Calculated properties

crystal, symmetry, theory, remark, result
BaMgAu2Al2, P-3m1, r2SCAN, -, volume 23.2 Å³/atom
Cu2NiGeO4, #10, r2SCAN+U, -, formation energy -1.26 eV/atom
Sc2Mo4Ga3C3, #15, r2SCAN, -, field gradient Vzz (Sc) -1.06 ×10²¹ V/m²; field gradient's asymmetry (Sc) 0.83; quadrupole coupling size (Sc) 5.63 MHz; highest NQR line (Sc) 1.12 MHz
Sc4SbN3, P63/mmc, r2SCAN, -, mean Bader basin volume (Sc) 9.7 Å³; mean Bader basin volume (Sb) 29.2 Å³; mean Bader basin volume (N) 14.8 Å³
CaCo(SO4)2, #12, r2SCAN+U, -, formation energy -2.00 eV/atom
BaCu2Al9, #141, r2SCAN, -, quadrupole coupling size (Cu) 1.81 MHz; highest NQR line (Cu) 0.910 MHz
CeGeOSe2, #11, r2SCAN, -, states at the Fermi level 0.76 per eV per atom
Cu6GaSi, P-6m2, r2SCAN, -, wavelength (dip in reflectance) 580 nm; reflectance (dip in reflectance) 38 %
MgPt6Al8, #148, r2SCAN, -, calculated band gap 0.00 eV
YCrO4, #98, r2SCAN+U, -, mean Bader charge (Y) 2.31 e; mean Bader charge (Cr) 2.11 e; mean Bader charge (O) -1.11 e
Y4Bi2PSe, #10, r2SCAN+rVV10, -, unscreened plasma energy of free electrons 3.40 eV; least unscreened plasma energy over polarisations 3.22 eV; lowest plasmon 15.62 eV; sunlight absorbed by an opaque piece 63 %; daylight through a 10 nm film 43 %; width of hyperbolic range 0.00 eV
Sr4RhBi, #15, r2SCAN, -, net magnetic moment 0.03 μB/atom
Mo2NCl8, P2/c, r2SCAN+U+rVV10, -, elastic constant (C11) 23.1 GPa; elastic constant (C12) 5.7 GPa; elastic constant (C13) 7.3 GPa; elastic constant (C22) 21.5 GPa; elastic constant (C23) 3.2 GPa; elastic constant (C33) 28.7 GPa
GaBrCl, #12, r2SCAN + spin-orbit coupling, -, valence spin splitting 0.00 meV; valence spin splitting coefficient α 0.00 eV Å; conduction spin splitting 0.00 meV; conduction spin splitting coefficient α 0.00 eV Å
Ca4ZnAl3, Pmm2, r2SCAN, -, field gradient Vzz (Zn) 7.43 ×10²¹ V/m²; field gradient's asymmetry (Zn) 0.70; quadrupole coupling size (Zn) 21.9 MHz; highest NQR line (Zn) 6.09 MHz
Y5S6, C2/m, r2SCAN, "metallic, and in good metals electrons carry most of the heat", bulk over shear modulus 1.57; longitudinal sound speed 5.86 km/s; transverse sound speed 3.44 km/s; mean sound speed 3.81 km/s; Debye temperature 400 K; minimum lattice thermal conductivity 0.88 W/(m K)
Co2Fe3Sb(PO4)6, #1, r2SCAN+U, -, electron density of states mass 19 m_e; effective density of conduction states at 300 K 2.1e+21 per cm³; distance to the next conduction band of its spin 0.00 eV; distance to the conduction bottom of the other spin 0.11 eV; hole mass 10 m_e; hole density of states mass 5.7 m_e
Sr3Pd4Bi2, #12, HSE06, -, calculated band gap with spin-orbit coupling 0.00 eV
BaSrCaWO6, #8, HSE06, -, calculated band gap 4.50 eV
La6Se5S, #12, r2SCAN+rVV10, -, states at the Fermi level 0.58 per eV per atom
Gd2GeAt2, #166, r2SCAN+rVV10, -, nearest neighbours (Gd–Ge) 2.93 Å; nearest neighbours (Gd–At) 3.26 Å
Ca3AgIn2, #65, r2SCAN, -, interband ε2 (3 eV) 7.8; interband ε2 (5 eV) 3.8
CsLuMgSe3, #63, r2SCAN+rVV10, -, electron mass (along a) 0.24 m_e; electron mass (along c) 1.1 m_e; electron mass (along b) 1.2 m_e
Mg3PdAu2Ga3, P-62m, r2SCAN, -, quadrupole coupling size (Pd) 72.5 MHz; highest NQR line (Pd) 21.7 MHz; field gradient Vzz (Ga) 4.05 ×10²¹ V/m²; field gradient's asymmetry (Ga) 0.56; quadrupole coupling size (Ga) 16.8 MHz; highest NQR line (Ga) 8.80 MHz